First-principles data

Within r2SCAN+rVV10, the band of the antisymmetric C-H stretch of CH3 bonded to N (the highest in wavenumber of 3 such; one mode per cell) at the reacting site before the step O-H* + (O)2Hf(NEtMe)2* → (O)3Hf(NEtMe)* + HNEtMe (earlier: Hf(NEtMe)4 binds at O-H and loses NEtMe as HNEtMe, then the grafted group loses NEtMe as HNEtMe to another O-H) on amorphous SiO2 with 4.1 OH/nm² (cell covering 1.5 square nanometres) (remark: such values missed their lab check in r2SCAN+rVV10; one small patch, and a learned potential made the glass) is found to have a harmonic wavenumber of 3111 cm^-1, a fundamental frequency in the Morse oscillator model of 2975 cm^-1 and a harmonic frequency of the deuterated isotopologue (D replacing H) of 2301 cm^-1.